First-principles data

a-SiO2 (4.1 OH/nm²), O atom (in a molecule with no bond to the surface; bonded to C; accepting 2 H bonds from O) of intact adsorbed acetic acid, at a coverage of 0.69/nm²; HSE06 ΔSCF on r²SCAN+rVV10 geometries (remark: its lab check passed, but had no case like this; one small patch, and a learned potential made the glass; the surface is metastable, as it has a lower form); core-level O 1s binding energy (from the vacuum level of the adsorbate-free surface, calibrated to one measured line) 538.34 eV; core-level O 1s binding-energy shift (relative to the substrate's own line) 0.17 eV